DFT results

Crystal & Space group & System & Functional & Result & experiment \\
\hline
TiNbO$_{5}$H & Pnma & - & r²SCAN & total magnetic moment per atom 0.0 Bohr magnetons per atom & - \\
cubic double perovskite TaAlSr$_{2}$O$_{6}$ & - & temperature: 300, grain: 20 & r²SCAN & max. principal κ$_{L}$ (300 K, BTE, r2SCAN) 9.05 W m⁻¹ K⁻¹; isotope-pure κ$_{ph}$ at room temperature, averaged over directions (BTE, r2SCAN) 9.06 W m⁻¹ K⁻¹; four-phonon contribution to the total scattering rate of heat-carrying phonons at room temperature (BTE, r2SCAN) 15 %; Λ at κ$_{cum}$/κ$_{L}$ = 0.5 (r2SCAN phonon BTE, 300 K) 6.9 nm & - \\
Nb$_{4}$KO$_{5}$F & P4/mmm & - & r²SCAN & ω$_{log}$ (r2SCAN) 29.9 meV; λ$_{ep}$⟨(ħω)²⟩ 300 meV² & - \\
Sb2TeSe2 & R-3m & - & HSE06 & computed smallest direct band-gap energy E$_{g}$,dir 0.82 eV & - \\
CuAsTe & P2$_{1}$/m & - & rev-vdW-DF2 & atomic volume 23 A^3/atom & - \\
AlRbH$_{2}$F$_{2}$ & P4/mmm & - & r²SCAN+rVV10 & atomic volume 13 A^3/atom & - \\
triclinic CuWO4 & P-1 & - & r²SCAN & E$_{f}$ -1.8 eV atom⁻¹ & formation enthalpy = -1105 kJ/mol (298 K) \\
ZnIrCaH$_{6}$ & F-43m & spin-paired calculation & r²SCAN & E$_{f}$ -0.3 eV atom⁻¹ & - \\
CsTa(PO4)2 & #12 & - & r²SCAN & clamped-ion dielectric permittivity ε(∞) 2.79; frequency of the lowest-lying optical mode 34 1/cm; maximum phonon frequency ω$_{max}$ at Γ (with NAC) 1291 1/cm; maximum principal refractive index n$_{max}$ 1.70; max. principal BEC of Ta 7.45 e & - \\
CdHgMg & I4mm & wavelength: 300, thickness: 10 & PBEsol, for the best-conducting or the mean polarisation & lowest plasmon energy for the most conductive or the average polarisation 8.02 eV & - \\
ReOBr2 & C2/m & - & r²SCAN & spectral width of the transparent region above the lowest plasmon frequency 0.00 eV; hyperbolic bandwidth 1.92 eV; chroma C* 3; L* colour parameter 74; colour coordinate a* -2; CIELAB b* 1 & - \\
CuNdOTe & P4/nmm & - & PBE & atomic volume 20 A^3/atom & - \\